First-principles data

CsCl-type MgY by r2SCAN → mean on site force constant (Y) 67 N/m, mean on site force constant (Mg) 58 N/m
ordered Mg0.8Zn0.2O [C2/m, No. 12] by r2SCAN → mean on site force constant (Mg) 187 N/m, mean on site force constant (Zn) 149 N/m, mean on site force constant (O) 189 N/m
VSF3 [P21/c, No. 14] by r²SCAN+U → mean on site force constant (V) 341 N/m, mean on site force constant (S) 196 N/m, mean on site force constant (F) 126 N/m
O3-ScNaO2 by r2SCAN → mean on site force constant (Na) 68 N/m, mean on site force constant (Sc) 267 N/m, mean on site force constant (O) 169 N/m